{"formula": "Ti3MoS7Se", "sg": "P3m1", "xc": "LDA", "density of states N(E) averaged over approximately EF ± 0.4 eV [states/eV per atom]": 0.351}